{"formula": "CuSn2Sb3", "sg": "#156", "xc": "r²SCAN+rVV10", "cell volume per atom [Å3/atom]": 27.5}
{"formula": "μ-Nb7Fe6", "case": "(0001) facet", "xc": "r2SCAN meta-GGA", "remark": "on the Nb side of (0001), next to Nb", "r2SCAN activation energy for dissociation of adsorbed H2O [eV]": 0.25, "DFT-r2SCAN energy of side-by-side H2O dissociation products [eV]": -2.79, "transition-state energy E_TS for dissociative adsorption of H2O (r²SCAN) [eV]": -0.589}
{"formula": "ScRh3Sb", "sg": "#107", "xc": "r2SCAN meta-GGA", "crystal density [g/cc]": 8.63, "energy relative to competing phases [meV atom⁻¹]": 271, "atomisation energy per atom [eV atom⁻¹]": 5.08, "total density of states (TDOS) at E_F [per eV per atom]": 0.68}
{"formula": "Mg2Pd2Si", "sg": "C2/c", "xc": "r2SCAN meta-GGA", "magnetization M [Bohr magnetons per atom]": 0.00}
{"formula": "YGeTe3", "sg": "#11", "case": "(0 0 1) facet", "xc": "r²SCAN+rVV10", "WF [eV]": 5.56}
{"formula": "tialite (Al2TiO5)", "xc": "HSE06 with spin-orbit coupling where it matters, at 300 K", "HSE06 electron DOS mass [mₑ]": 2.82}
{"formula": "BaSm2S4", "sg": "#62", "xc": "r²SCAN+rVV10", "crystal density [g/cc]": 5.07, "energy relative to competing phases [meV atom⁻¹]": -40, "experimental value": "density 4.92 g/cm³ (CaFe2O4 type, pycnometry)"}
{"formula": "HfTi3", "sg": "#194", "case": "(20-21) facet", "xc": "RPBE", "CO adsorption energy (RPBE) [eV]": -3.338}